First-principles data

isolated slab with 3 metal-atom layers built from bulk ferroelectric Pca21 ZrO2 in the (111) orientation, spontaneous polarization along c, positive termination gains 1 F⁻ and negative termination has 1 O swapped for F, both per 46 Å²
functional: r2SCAN+rVV10
remark: not checked against measurements
surface stress component parallel to the 7.17 Å lattice vector (positive = tensile): 4.11 N/m
surface stress ⊥ 7.17 Å cell edge (+ tensile, − compressive): 2.94 N/m
magnitude of the shear component of the surface stress along the 7.17 Å axis: 0.18 N/m